DFT results

r²SCAN predicts that wurtzite AlN with 12.5% Be and 12.5% Si on the cation sublattice (zero stress, single Al36Be6Si6N48 SQS, lowest-energy unconstrained switching path found, 48 f.u. reversed) (remark: not checked against measurements) has an energy barrier for polarization reversal of 72.2 meV per formula unit.

r2SCAN+rVV10 predicts that polar orthorhombic (Pca21) HfO2 with Lu on 6.25% of the cation sites and Ta on 6.25% of the cation sites (stress-free, one quasi-random Hf28Lu2Ta2O64 cell, uniform polarization reversal with the polar and spacer layers swapping roles) (remark: not checked against measurements) has a ΔE between final and initial polarization states, E_final − E_initial, with dopants kept on their original sites of -1.3 meV per formula unit and a P_s along c (ΔP/2) of 54.0 μC cm⁻².

rev-vdW-DF2 gives Si(CH3)3(OC(CF3)(CHC(CF3)(O)))(ads) on Cu(111) a closest C(ads)–Cu(surf) contact of 2.08 Å, a closest O(ads)–Cu(surf) contact of 2.10 Å, a longest intra-adsorbate C-Si bond length of 1.87 Å, a Si-O bond length of the adsorbed species of 1.73 Å, a longest intra-adsorbate O-C bond length of 1.42 Å and a d_max(C-C) within the adsorbate of 1.53 Å.

ωB97M-V//ωB97X-D3(BJ) predicts that cleavage of free BF(OH)⁺ into B(OH) and F with the charge retained on the F fragment (remark: not checked against measurements) has a dissociation energy at 0 K of 14.90 eV.

ωB97M-V//r2SCAN+rVV10 gives the reaction AsH3(g) → AsH2* + H* (dissociative adsorption) at the two atoms of one dimer (bare Ge and bare Ge) on otherwise H-saturated Si(001)(2×1) (lateral cell area of 2.36 nm²) (remark: not checked against measurements) an adsorption energy before reaction (negative if bound) of -0.81 eV and an energy of the product relative to the separated reactants of -2.13 eV.

r²SCAN predicts that 4.5×10²⁰ cm⁻³ N-doped SiC (polytype 3C, F-43m, C-site dopant fraction 0.926%) (periodic dopants in charge state q = 0, undoped lattice parameters from r2SCAN, w/o SOC) (remark: the same calculation in HSE06 missed its lab check) has a computed doping-induced band gap change between the host-like band edges of -0.009 eV.

transition-state theory on ωB97M-V//PBE0-D3(BJ) predicts that the gas-phase reaction La(NMe2)3 + NH3 → La(NH2)(NMe2)2 + HNMe2 (remark: not checked against measurements; the saddle lies below the separated products; the reactants first form a complex; the barrier from the reactants' complex may be much higher) has a log10 of the pseudo-first-order rate constant in s⁻¹ at 100 Pa of co-reactant and 200 °C of 6.3, a log10 of the pseudo-first-order rate constant in s⁻¹ at 100 Pa of co-reactant and 300 °C of 5.7 and a log10 of the pseudo-first-order rate constant in s⁻¹ at 100 Pa of co-reactant and 400 °C of 5.3.

r²SCAN predicts that Pb on Ga's site in beta-Ga2O3 (C2/m) (charge +1, on the Ga site with 6 O at 1.94 to 2.07 Å, atom: O with 2 Ga at 1.86 to 1.97 Å and 1 Pb at 2.11 Å, 2.1 Å from the defect) has a net Bader charge on O in the ground state of -1.22 e and a change in O Bader charge relative to the perfect crystal of 0.08 e.